DFT results

Task: estimate the rev-vdW-DF2 result for a nanosheet of GeBiSbSe$_{4}$ [#160] (1-layer) (remark: doubtful).
Answer: ionization potential (IP) 5.87 eV

Task: estimate the GGA-PBEsol result for a (100)-oriented surface of BCT-ZnO (8.3 Å slab).
Answer: ionization potential (IP) 5.66 eV
Experiment gives ZnO (P63mc) an ionisation energy of 7.92 eV.

Q: What does r²SCAN give for a (11$\bar{2}$0)-oriented surface of SrCdSnH$_{2}$ [#156] (9.5 Å slab)?
A: The ionization potential (IP) is 4.33 eV.

Q: What does GGA-PBEsol give for a nanosheet of Al$_{3}$GaSe$_{2}$S$_{2}$ (remark: doubtful)?
A: The ionization potential (IP) is 5.78 eV.

Q: What does GGA-PBE give for a (10$\bar{1}$1)-oriented surface of ordered Si$_{0.5}$Sn$_{0.5}$ [#166] (3.6-Å-thick slab passivated with hydrogen)?
A: The ionization potential (IP) is 5.14 eV.

Q: What does HSE give for a nanosheet of BiSbTe$_{3}$ [#10] (1-layer)?
A: The ionization potential (IP) is 5.37 eV.

Q: What does HSE give for a (110)-oriented surface of rocksalt MgSe [#225] (9.7 Å slab)?
A: The ionization potential (IP) is 5.34 eV.

Q: What does r²SCAN give for the (11-20) surface of SnGe4SeTe4 [R3m] (4.2 Å film)?
A: The ionization potential (IP) is 4.97 eV.